DFT results

* Cu16Zn8CoSn7Se24S8 (P1): r2SCAN (remark: the magnetic order is undecided) net moment 0.0 μB/atom
* eta-Ti4Zn2N: r2SCAN+rVV10 net moment 0.0 μB/atom
* In6WO12 (R-3): r2SCANh net moment 0.0 μB/atom
* CuMg2GaSe4 (I-42m): HSE06+D3 net moment 0.0 μB/atom
* Sc16W15MoN48 (R3): r2SCANh net moment 0.0 μB/atom
* TiCuGa2 (P4/mmm): r2SCAN+rVV10 net moment 0.0 μB/atom
* KAuHg (C2/m): r2SCAN net moment 0.0 μB/atom
* Sr3Ga3N5 (P-1): r2SCAN+rVV10 net moment 0.0 μB/atom
* Ba12La8ZrTi7Nb8O60 (P3m1): r2SCAN net moment 0.0 μB/atom
* LaAuIn (P-62m): r2SCAN net moment 0.0 μB/atom
* Ta3Se2 (I4/mmm): rev-vdW-DF2 net moment 0.0 μB/atom
* Sr8Cu7BeF32 (Immm): r2SCAN+U (remark: the magnetic order is undecided) net moment 0.0 μB/atom
* Li4CaP2 (R-3m): r2SCANh net moment 0.0 μB/atom
* antiperovskite La3InN (Pm-3m): r2SCAN net moment 0.0 μB/atom
* K2Li2SnTe4 (Fmm2): r2SCAN+rVV10 net moment 0.0 μB/atom
* CaMg4Zn2 (P42/mnm): r2SCAN+rVV10 net moment 0.0 μB/atom